DFT results

When MgZrPdZn (F-43m, no. 216) is calculated with MS-B86bl, the volume is 17.4 Å3/atom.